First-principles data

PdLa3Ba [#221] (on the lattice of BaSr3Pd) was studied in TPSS, where its theoretical band gap equals 0.00 eV. SrCaAuAs [F-43m] was studied in HSE06, where its theoretical band gap equals 0.69 eV. Within r2SCAN+SOC, Cu2CaSe2 [#164] is found to have a hole mass (harmonic mean over directions) of 0.310 m_e. Within r2SCAN, SiO2 [#87] is found to have a density of 3.539 g/cm³, a mean distance to the nearest neighbour of 1.762 Å, a lattice constant a of 9.194 Å, a lattice constant c of 2.668 Å and a mean distance from the Si site to its 6 nearest neighbours of 1.781 Å. When SiO2 (phase not stated) is measured, the density is 2.65 g/cm³ (crystalline). Li2NaKSe2 [#99] was studied in r2SCAN, where its median energy of the optical transitions equals 6.584 eV. Within PBEsol, La3YLu2Sb3Bi3 [#8] is found to have a bulk modulus of 59 GPa. Within PBEsol, AlMo2 [#69] is found to have a density of states within about 0.2 eV of the Fermi level of 0.639 states/eV per atom, a mean Fermi velocity of 5.412 10⁵ m/s, a shear modulus (Hill average) of 91.43 GPa, a Young's modulus (Hill average) of 239.5 GPa, a Drude plasma energy (mean over directions) of 6.084 eV and a resistivity times mean free path, ρλ (mean over directions) of 8.095 10⁻¹⁶ Ω m². Zn3MgSe4 [#6] (on the lattice of MgZn3S4) was studied in r2SCAN, where its mean distance to the nearest neighbour equals 2.349 Å and its mean distance from the Se site to its 4 nearest neighbours equals 2.365 Å. Within r2SCAN, In5As4Sb [#160] (at 2 GPa) is found to have a change in volume of -3.386 %. Within LDA, ZrSiN2O [#9] is found to have a volume of 15.0 Å³ per atom. SrZn3Al [I4mm] was studied in optPBE-vdW, where its formation energy equals -0.28 eV per atom. Within LDA, Sn2GeSSe5 [#156] (+3.6% shear strain between [11-20] and [1-100]) is found to have an energy relative to the unstrained cell of 3.506 meV/atom and a shear stress of 1.363 GPa. Ga5N2As3 [#160] (at 12 GPa) was studied in r2SCAN (remark: without LO-TO splitting), where its highest zone-center phonon frequency equals 673 cm⁻¹. Within SCAN, Be2SeS [Cmmm] is found to have a theoretical band gap of 3.51 eV. Within MS0, AlGaSb2 [#160] (+1.2% biaxial strain in the (0001) plane) is found to have a volume of 29.8 Å³ per atom. Within PBEsol, BeRb3KP2 [#160] (remark: doubtful) is found to have a static dielectric constant of 8.7.